- CoNi2Sn3 (P-3m1): PET-OMat-S (machine-learned potential) formation energy 0.06 eV/atom
- rhombohedral In₂Al₅P₄As₃ (R3m): r2SCAN formation energy -0.57 eV/atom
- trigonal Pt₃SSe₂Te₃ (P3m1): HSE06 (remark: doubtful: it includes the strain energy of another functional's geometry) formation energy -0.43 eV/atom
- orthorhombic Sc₄BiSe₃ (Pmmm): LDA (remark: doubtful: it includes the strain energy of another functional's geometry) formation energy -1.48 eV/atom
- orthorhombic Rb₂NiBrCl₂I (Amm2): HSE06 formation energy -1.45 eV/atom
- tetragonal La₂CrAlO₆ (P4/mmm): HSE06 (remark: not the ground state; doubtful: it includes the strain energy of another functional's geometry) formation energy -3.22 eV/atom
- Cr4Mo3 (C2/m): LDA (remark: doubtful: it includes the strain energy of another functional's geometry) formation energy 0.12 eV/atom
- orthorhombic ordered Hg₀.₇₅Zn₀.₂₅Se₀.₇₅Te₀.₂₅ (Pmm2): MACE-MPA-0 (machine-learned potential) formation energy -0.30 eV/atom
- tetragonal Sr₅Bi₂OSe (P4/mmm): PBEsol formation energy -1.61 eV/atom
- monoclinic C₅H₄Cl₂OS₂ (C2/c): rVV10 formation energy -0.27 eV/atom
- triclinic C₅H₈BrIN₂OS (P1̄): PBEsol+D3(BJ) (remark: doubtful: it includes the strain energy of another functional's geometry) formation energy -0.35 eV/atom
- trigonal ordered Mg₀.₅Hg₀.₂₅Cd₀.₂₅Te (P3m1): WC formation energy -0.54 eV/atom